{"compound": "B3 AlAs", "method": "GGA-PBEsol", "modulus of rigidity (Hill average) [GPa]": 39.42, "modulus of elasticity (Hill average) [GPa]": 100.1, "c11 [GPa]": 107.8, "c12 [GPa]": 54.55, "c44 [GPa]": 51.26, "Poisson's ratio (Voigt–Reuss–Hill average)": 0.269, "measured": "shear modulus = 42.4 GPa, Young's modulus = 116 GPa, C11 = 120.5 GPa (cubic, 298 K), C12 = 57.2 GPa (zinc blende, 300 K), C44 = 57.2 GPa (zinc blende, 300 K), Poisson's ratio = 0.27"}
{"compound": "hexagonal close-packed Zn", "system": "(0001)-plane biaxial strain: -1.2%", "method": "GGA-PBEsol", "remark": "doubtful: the average over energy may be far from the value at the Fermi level itself, and can even change the other way", "density of electronic states g(E) within roughly 0.2 eV on either side of the Fermi level [states/eV per atom]": 0.203}
{"compound": "β-SrCN2", "system": "+1.6% biaxial strain in (0001), no Poisson relaxation", "method": "GGA-PBEsol", "hole effective mass (harmonic mean over directions) [mₑ]": 0.886, "energy relative to the unstrained structure [meV/atom]": 2.881, "direction-averaged in-plane stress σ_ip (positive for tension) [GPa]": 1.819}
{"compound": "GaBP2", "space_group": "R3m, no. 160", "method": "PET-OMAD-S (machine-learned potential)", "bulk modulus K [GPa]": 109}
{"compound": "chalcopyrite CdGeP2", "space_group": "I-42d", "method": "HSE06@PBE", "calculated bandgap energy [eV]": 1.62, "measured": "band gap = 1.8 eV"}
{"compound": "Be", "space_group": "P63/mmc, no. 194", "method": "PET-OMAD-S (machine-learned potential)", "remark": "without LO-TO splitting", "top zone-centre optical mode [cm⁻¹]": 701}
{"compound": "CsCl-type NiAl", "method": "MS2", "remark": "doubtful: the average over energy may be far from the value at the Fermi level itself, and can even change the other way", "density of electronic states g(E) within roughly 0.4 eV on either side of the Fermi level [states/eV per atom]": 0.423}
{"compound": "PbTe", "space_group": "P-6m2, no. 187", "method": "GGA-PBEsol", "ρ_calc [g/cm³]": 8.245, "average nearest-neighbor distance [angstrom]": 3.249, "unit cell dimension a [angstrom]": 4.334, "cell parameter along the c axis [angstrom]": 4.146, "Pb-site bond length averaged over the 6 nearest neighbours [angstrom]": 3.249, "measured": "PbTe (altaite, Fm-3m): density = 8.15 g/cm³ (natural mineral)"}